Calculated properties

compound; symmetry; functional; formation energy [eV per atom]
Mn2InGa; P4/mmm; rev-vdW-DF2; 0.09